Simulation summary

| Formula | Case | Theory | Remark | Molecular adsorption energy (negative if bound) [eV] |
|---|---|---|---|---|
| bare W(110) | trimethylaluminium adsorbed on a full inhibitor layer of aniline (bound by aniline → C6H6N* + ½ H2; 2.7 per nm²), less one molecule per cell,, 1.48 nm² cell | r²SCAN+rVV10 | not checked against measurements | -2.08 |
| a-Si3N4 surface bearing 4.3 NH2 groups and 4.3 NH groups per nm² | bis(ethylcyclopentadienyl)ruthenium adsorbed on a full inhibitor layer of 1,2-ethanedithiol (bound by ethanedithiol + NH2* → C2H5S2* + NH3; 3.4 per nm²), simulation cell cross-section 1.16 nm² | rev-vdW-DF2//r²SCAN+rVV10 | not checked against measurements; crowded by its periodic images; one patch of a glass that a learned potential made; the reference layer relaxed to a lower form; the slab has a lower form | -0.70 |
| m-ZrO2(-111) hydroxylated with 4.5 bridging OH nm⁻² | H2 adsorbed on a full inhibitor layer of ethanol (bound by EtOH + OH* → C2H5O* + H2O; 4.5 per nm²), simulation cell cross-section 1.33 nm² | r²SCAN+rVV10 | this method missed its lab check on layers' densities and losses | -0.12 |
| wurtzite CoO(0001) with 5.7 bridging OH per nm² (a model of cobalt's native oxide) | bis(ethylcyclopentadienyl)ruthenium adsorbed on a full inhibitor layer of butylphosphonic acid (bound by BuPO3H2 → PC4H10O3* + H*; 2.8 per nm²), less one molecule per cell,, 1.40 nm² cell | r²SCAN+rVV10 | not checked against measurements | -1.13 |
| amorphous SiO2 surface bearing 4.1 OH groups per nm² | H2O adsorbed on a full inhibitor layer of octylphosphonic acid (bound by OctPO3H2 + OH* → PC8H18O3* + H2O; 4.1 per nm²), simulation cell cross-section 1.45 nm² | ωB97M-V//r²SCAN+rVV10 | r2SCAN+rVV10 missed its lab check on layers' densities and losses; one patch of a glass that a learned potential made; the reference surface relaxed to a lower form; the slab has a lower form | -0.87 |
| pristine amorphous Al2O3 | tetrakis(tert-butoxo)hafnium adsorbed, simulation cell cross-section 1.11 nm² | ωB97M-V//r²SCAN+rVV10 | not checked against measurements; crowded by its periodic images; one patch of a glass that a learned potential made | -4.12 |
| amine-functionalized monoclinic HfO2(001) bearing 3.8 bridging NH2 and 3.8 bridging OH groups per square nanometer | HfCl4 adsorbed on a full inhibitor layer of butanethiol (bound by BuSH + NH2* → C4H9S* + NH3; 3.8 per nm²), simulation cell cross-section 1.06 nm² | HSE06-D3(BJ)//r²SCAN+rVV10 | not checked against measurements; the slab has a lower form | -0.44 |
| clean Cu(111) | dicarbonyl(cyclopentadienyl)cobalt adsorbed, simulation cell cross-section 0.88 nm² | r²SCAN+rVV10 | a structure isn't fully relaxed | -1.34 |
| Si(100)-(2×1):H with one H per dimer atom | bis(acetylacetonato)dicarbonylruthenium adsorbed, simulation cell cross-section 2.36 nm² | ωB97M-V//r²SCAN+rVV10 | not checked against measurements | -0.69 |
| clean TiN (100) facet | tricarbonyl(1,3-cyclohexadiene)ruthenium adsorbed on a full inhibitor layer of ethanol (bound by EtOH → C2H5O* + ½ H2; 6.7 per nm²), less one molecule per cell,, simulation cell cross-section 1.78 nm² | optB88-vdW//r²SCAN+rVV10 | not checked against measurements | -0.86 |
| bare Mo(110) | MoCl5 adsorbed on a full inhibitor layer of 1,3-diisopropylimidazol-2-ylidene (bound by IiPr → C9H15N2* + ½ H2; 2.0 per nm²), 1.54 nm² cell | optB88-vdW//r²SCAN+rVV10 | not checked against measurements; the adsorbed precursor is ionized, so this holds only at about one per cell; the reference layer relaxed to a lower form | -2.43 |
| bare WC(0001) with an outermost W layer | RuO4 adsorbed, simulation cell cross-section 0.88 nm² | RPBE//r²SCAN+rVV10 | not checked against measurements; a bond of the adsorbed molecule is much longer than in the gas; a lower, reacted state exists | -5.34 |